Computed values

r2SCAN predicts that 19H-silicon carbide in P3m1, no. 156 (+2.25% (11-20) biaxial strain) has a lattice parameter along the a axis of 3.125 Å, a cell parameter along the c axis of 48.91 Å, a calculated density of 3.102 g/cc, a mean NN distance of 1.898 Å, a d_min(C–first shell) of 1.897 Å and a distance from C to its farthest first-shell neighbor of 1.932 Å. Experimentally, unstrained SiC (19H, P3m1) has a = 3.08, c = 47.85 Å. Experimentally, unstrained SiC (phase not stated) has a density of 3.21 g/cm³ (pore-free).
r2SCAN predicts that defect chalcopyrite mercury gallium selenide in I-4, no. 82 has a lattice parameter along the a axis of 5.811 Å, a cell parameter along the c axis of 10.85 Å, a calculated density of 5.947 g/cc and a mean NN distance of 2.460 Å. Experiment gives it a = 5.715, c = 10.78 Å (defect chalcopyrite, 298 K) and a density of 6.18 g/cm³ (defect chalcopyrite).
PBE+D3(BJ) gives trigonal ordered WS0.5Se1.5 in P3m1, no. 156 (-0.5% uniaxial deformation along [1-100]) a lattice parameter along the a axis of 3.236 Å, a cell parameter along the c axis of 12.63 Å, a calculated density of 9.200 g/cc, a mean NN distance of 2.491 Å, a d_min(S–first shell) of 2.415 Å and a distance from S to its farthest first-shell neighbor of 2.419 Å.
PBEsol predicts that orthorhombic InAuNiZr2 in Cmmm, no. 65 has a lattice parameter along the a axis of 10.26 Å, a unit-cell edge length b of 10.59 Å, a cell parameter along the c axis of 3.375 Å, a calculated density of 10.02 g/cc, a mean NN distance of 2.666 Å and a d_min(In–first shell) of 2.866 Å.
PBE+D3(BJ) predicts that hexagonal WPCl in P-6m2, no. 187 (1 GPa) has a lattice parameter along the a axis of 3.002 Å, a cell parameter along the c axis of 12.81 Å, a calculated density of 8.313 g/cc and a mean NN distance of 2.500 Å.
PBE+U gives orthorhombic MoV6Ba4O16 in Fmm2, no. 42 a lattice parameter along the a axis of 14.62 Å, a unit-cell edge length b of 14.62 Å and a cell parameter along the c axis of 10.33 Å.
PBE predicts that cubic ZnCoFeSi in F-43m, no. 216 (6 GPa) has a lattice parameter along the a axis of 5.705 Å, a calculated density of 7.449 g/cc and a mean NN distance of 2.470 Å.
PBE predicts that wurtzite GaN in P63mc (+2% biaxial strain in the (0001) plane) has a lattice parameter along the a axis of 3.283 Å, a cell parameter along the c axis of 5.199 Å, a calculated density of 5.729 g/cc, a mean NN distance of 1.980 Å, a d_min(Ga–first shell) of 1.980 Å and a distance from Ga to its farthest first-shell neighbor of 1.994 Å. In experiments on unstrained GaN (P63mc), a = 3.189, c = 5.186 Å (300 K) and the density is 6.15 g/cm³ (298 K).